Simulation summary

HSE06-D3(BJ)//r²SCAN+rVV10 predicts that the reaction GeCl4(g) + H* → GeCl3* + HCl(g) (exchange with a surface group; the two bonds swap partners) at a surface Si atom on Si(110):H (1.25 nm² supercell) (remark: its k-points omit Γ, so the gap may be too wide) has a computed band gap of the thin slab before the reaction step (surface states included) of 2.51 eV, a pre-reaction HOMO level of the slab relative to E_vac of -5.53 eV, a vacuum-referenced LUMO level of the slab prior to the reaction of -3.02 eV, a computed transition-state bandgap of the thin slab with surface states included of 1.61 eV, a computed thin-slab E_g including surface states after reaction and desorption of any gaseous byproduct of 2.50 eV and a vacuum-referenced highest occupied level of the reacted slab once any volatile product has desorbed of -6.25 eV.